We ran harmonic transition-state theory on r2SCAN+rVV10//rev-vdW-DF2 on dissociation of adsorbed H2O2 into 2 adsorbed OH on Ir(111) at an O precoverage of 9.7 nm⁻² (1.03 nm² cell) (remark: the same calculation in rev-vdW-DF2 missed its lab check on clean surfaces' barriers; the layer rearranges into a higher form than its reference, and a lower one may exist; a structure isn't fully relaxed; the search may have missed a lower arrangement of the layer) and found that its log10 of the forward rate coefficient in s⁻¹ at 200 °C is 10.7, its log10 of the forward rate coefficient in s⁻¹ at 300 °C is 11.1, its log10 of the forward rate coefficient in s⁻¹ at 400 °C is 11.3 and its log10 of the reverse rate constant in s⁻¹ at 300 °C, per site at unit coverages is -5.6. We ran harmonic transition-state theory on rev-vdW-DF2 on SiH3CH3(ads) → SiH2CH3(ads) + H(ads) on Si-terminated CoSi2(111), CH2CHCH2-precovered at 6.3 nm⁻² (1.12 nm² cell) (remark: this method missed its lab check on clean surfaces' barriers; the surface itself rearranges; the search may have missed a lower arrangement of the layer; no saddle was found on the path) and found that its log10 of the forward rate coefficient in s⁻¹ at 200 °C is -11.3, its log10 of the forward rate coefficient in s⁻¹ at 300 °C is -7.2, its log10 of the forward rate coefficient in s⁻¹ at 400 °C is -4.4 and its log₁₀ of the reaction probability per gas-surface collision at 300 °C, without blocking by the layer is -19.4. When the elementary step N2H4* → NH2NH* + H* over Ru(10-15) in the presence of 1.8 adsorbed PhEt molecules per nm² (1.69 nm² cell, PhEt: ethylbenzene) is calculated with harmonic transition-state theory on rev-vdW-DF2 (remark: this method missed its lab check on clean surfaces' barriers), the log10 of the forward rate coefficient in s⁻¹ at 200 °C is 9.0, the log10 of the forward rate coefficient in s⁻¹ at 300 °C is 9.7, the log10 of the forward rate coefficient in s⁻¹ at 400 °C is 10.3 and the log10 of the reverse rate constant in s⁻¹ at 300 °C, per site at unit coverages is 1.8. We ran harmonic transition-state theory on RPBE//rev-vdW-DF2 on RuCl4(ads) → RuCl3(ads) + Cl(ads) on Al-terminated RuAl(100), C2H5-precovered at 4.7 nm⁻² (1.07 nm² cell) (remark: the layer rearranges into a higher form than its reference, and a lower one may exist; the barrier may be too high, as the path starts above the reactants' lowest state; may be too fast, as any rise to the separated fragments isn't counted) and found that its log10 of the forward rate coefficient in s⁻¹ at 200 °C is 11.4, its log10 of the forward rate coefficient in s⁻¹ at 300 °C is 11.8 and its log10 of the forward rate coefficient in s⁻¹ at 400 °C is 12.0.